When C substituting for N in AlN (aluminium nitride) (charge +1, spin 1, about C1 symmetry, nucleus: Al with 3 N at 1.86 to 1.89 Å and 1 C at 1.97 Å, 1.97 Å from the atom with the most spin) is calculated with HSE (remark: the sign means little, as η is near 1), the ²⁷Al quadrupolar coupling constant is -3.20 MHz and the η is 0.93. When Cl on O's site next to a vacancy of Al in α-Al2O3 [R-3c] (charge -1, spin 1/2, about C1 symmetry, nucleus: Al with 6 O at 1.85 to 1.97 Å, 4.0 Å from the atom with the most spin) is calculated with r2SCAN on HSE06 geometries, the ²⁷Al quadrupolar coupling constant is 2.08 MHz and the atomic spin population (Voronoi partitioning) is 0.005 electrons.